Computed values

According to mBEEF, Ba2 O5 Rb1 Ta1 (Immm) (constrained to the RbSr<sub>2</sub>TaO<sub>5</sub> lattice) has a calculated smallest direct gap of 3.991 eV.